ClF3 adsorbed on Si(111)-(1×1)-Cl with monolayer Cl termination of the top Si atoms, molecularly adsorbed at 0.87 per nm²
functional: r2SCAN+rVV10
remark: at best metastable, as a reacted form is lower in r2SCAN+rVV10
minimum non-bonding Cl···Cl separation, adsorbate to surface: 3.08 Å
largest Δd(Cl-F) on adsorption: 0.009 Å